DFT results

VMo2Se6 [Cm], free-standing 2D crystal, N = 2 layers by DFT-LDA → total magnetic moment per atom 0.08 μB per atom